Simulation summary

Crystal  Space group  Theory  R at λ = 450 nm [%]  R at λ = 550 nm [%]  R at λ = 633 nm [%]  R at λ = 650 nm [%]
ZrSc  C2/m, #12  r2SCAN meta-GGA  59  58  57  56
GaPt<sub>4</sub>Pd<sub>4</sub>  I4/mmm, #139  r2SCAN meta-GGA  65  69  72  73
Au<sub>2</sub>YCa  P4/mmm, #123  r2SCAN meta-GGA  33  41  64  66
AlGa<sub>12</sub>Y<sub>4</sub>  Im-3m, #229  r2SCAN meta-GGA  67  73  72  72